DFT results

DFT-r2SCAN gives cleavage on the (01-11) plane of SiO2 in P3121 (α-quartz structure, cut between atomic planes 0.94 Å apart, with O outermost on both sides) (remark: the indices depend on the axes' setting, which may be turned 180° about c from the usual one) a decohesion stress at 0.15 Å opening without atomic relaxation of 30.1 GPa, a decohesion stress at 0.3 Å opening without atomic relaxation of 42.4 GPa, a decohesion stress at 0.45 Å opening without atomic relaxation of 45.4 GPa, a decohesion stress at 0.6 Å opening without atomic relaxation of 43.7 GPa, a decohesion stress at 0.8 Å opening without atomic relaxation of 38.3 GPa and a decohesion stress at 1.05 Å opening without atomic relaxation of 30.4 GPa.